We ran r2SCAN+rVV10 on the etch step (*Ge)(*Si)(*SiH)GeH + H(g) → (*Si)(*SiH)GeH2 + *Ge• (H• breaking the Ge-Ge back bond) on Si₀.₅Ge₀.₅(100)-(2×1):H (one H per dimer atom) (at a site with one Ge that starts bonded to H at 1.54, Si at 2.40, Si at 2.46 and Ge at 2.44 Å, whose 2.44 Å bond breaks, 1.22 nm² cell) (remark: this method missed its lab check on barriers; for an etchant aimed at that atom, though a free one may go elsewhere; no saddle was found; one random arrangement of the alloy; semilocal DFT tends to lower or remove radicals' barriers) and found that its kinetic barrier from the starting point of the reaction pathway is 0.00 eV.
We ran HSE06 at r2SCAN's lattice on the C-Li pair (C_As–Liᵢ) in ZB gallium monoarsenide (charge 0, C3v symmetry, local vibrational mode: the 2nd highest of 4, 2-fold degenerate) and found that its harmonic frequency calculated in the 64-atom host supercell with one k-point is 545 cm⁻¹.
When the gas-phase dissociation TeCl(NEt2) → TeCl + NEt2 is calculated with PBE0-D3(BJ)//ωB97X-D3(BJ) (remark: not checked against measurements), the bond dissociation energy at 0 K is 1.90 eV.
We ran r²SCAN on a Ga vacancy near the interface of Al2SiO5 on GaN(0001) (6.1 Å into the GaN from interface 1, the Ga face, (0001), of GaN against Al2SiO5, at a site bonded to 4 N) (remark: one site in one model; the defect moves or rebonds away from this site; a broken-symmetry spin state; the same calculation in HSE06 missed its lab check) and found that its defect effective U parameter centered on charge state +1 is 0.06 eV.
When Al/Ir(111) (single adatom, 1.5% biaxial tensile strain) is calculated with r2SCAN+rVV10, the E(hcp) − E(fcc) is -0.175 eV.
When F substituting for As (F_As) in cubic indium monoarsenide (F4̄3m, cubic) (charge state +2, F relaxed off-center) is calculated with HSE06 (partly with r2SCAN force constants) + T-matrix (remark: not checked against measurements; the defect's scattering is probably a little low; a charged defect's resonance can depend on the cell's size), the lowest phonon resonance frequency (sharp or broad resonance) in the scattering phase shifts is 2.4 THz.
When the band of the rock of CH3 bonded to three Ru (6 modes per cell) at the reacting site after the step AlMe2* → AlMe* + Me* (earlier: AlMe3 monomer dissociates at its bond to Me) on clean Ru(0001) (1.0 nm² surface cell) is calculated with r2SCAN+rVV10 (remark: such values missed their lab check in r2SCAN+rVV10; one Me had left the Al atom beforehand, which the equation doesn't show; the product may have lower forms), the harmonic vibrational frequency of the band's lowest mode is 430 cm⁻¹ and the upper end of the band's harmonic frequency range is 481 cm⁻¹.
When the reaction GeH4(g) + H* → GeH3* + H2(g) (exchange with a surface group; the molecule's Ge atom gives one of its own H atoms to the leaving group, and takes the surface's) at a surface N atom on H-covered AlN(0001̄) (three-quarter H coverage of the outermost atoms, 1.00 nm² cell) is calculated with r2SCAN+rVV10 (remark: its k-points omit Γ, so the gap may be too wide), the pre-reaction HOMO level of the slab relative to E_vac is -4.29 eV, the lowest unoccupied eigenvalue of the slab prior to the step (E_vac = 0) is -0.69 eV, the vacuum-referenced highest occupied level of the reacted slab once any volatile product has desorbed is -4.45 eV and the vacuum-referenced LUMO level of the slab after the step and desorption of any gaseous product is -0.80 eV.